Computed values

At the DFT-r2SCAN level, the Cu₂Pt₅W₂(109) surface [I4/mmm, tetragonal] shows a work function of 5.26 eV.

According to DFT-r2SCAN, the NaPt₈(111) surface [C2/m, monoclinic] has a work function of 4.82 eV.

At the DFT-r2SCAN level, the ScTc₄Ti₂(0001) surface [R-3m, rhombohedral] shows a work function of 3.49 eV.

According to r2SCAN+rVV10, the MoS₃(10-1) surface [P2₁/m, monoclinic] has a work function of 4.78 eV.

According to r2SCAN+rVV10, the SZr₂(10-10) surface [P6₃/mmc, hexagonal] has a work function of 4.24 eV.

According to r2SCAN+D3, the Nb₂S₄Sb₃(001) surface [P2₁/m, monoclinic] has a work function of 6.09 eV.

At the DFT-r2SCAN level, the (103) surface of NiPd2Pt2 [I4/mmm] shows a work function of 5.03 eV.

According to DFT-r2SCAN, the (111) surface of BaPd2Si2 [P4/mmm] has a work function of 3.34 eV.

At the DFT-r2SCAN level, the (112) surface of SrAgGa6 [P4/mmm] shows a work function of 4.12 eV.

At the DFT-r2SCAN level, the AuPdTa₂W₄(001) surface [Pmma, orthorhombic] shows a work function of 4.99 eV.

According to DFT-r2SCAN, the AlCoGe(010) surface [Pnma, orthorhombic] (spin-restricted) has a work function of 4.79 eV.

According to DFT-r2SCAN, the (110) surface of AuGaAl [F-43m] has a work function of 4.67 eV.